Simulation summary

Compound  Space group  Theory  E<sub>f</sub> [eV/atom]
VW<sub>7</sub>Mo<sub>4</sub>Pd<sub>4</sub>  I4mm  HSE  0.0